CaMgRhGe$_{2}$ in I$\bar{4}$m2, #119 by r2SCAN → unscreened Drude plasma frequency ħω_p 3.93 eV, lowest bare plasma energy over all polarisations 3.59 eV, lowest plasmon energy ħω_pl 14.79 eV, percentage of solar radiation absorbed by an opaque slab 46 %, daylight transmission at 10 nm thickness 37 %, spectral extent of optical hyperbolicity 0.00 eV